the (100) YPd2Zn4 surface [P4_2/mnm] (7.3 Å thick) was studied in HISS (remark: doubtful: it includes the strain energy of another functional's geometry), where its surface formation energy equals 1.51 J m⁻².